DFT results

## Ni<sub>5</sub>Mg [Cmmm]
DFT-r2SCAN results
a-axis lattice constant: 3.564 Å
lattice parameter b: 10.75 Å
length of lattice vector c: 3.547 Å
density ρ: 7.763 g/cm3
average nearest-neighbour interatomic distance: 2.458 Å